* 2H-MoS2 (P63/mmc), Pb on Mo's site: r²SCAN+rVV10 (remark: this charge state isn't settled) nearest-neighbor Pb-S distance (charge state 0) 2.59 angstrom, distance of the Pb atom from the lattice site, charge 0 0.05 angstrom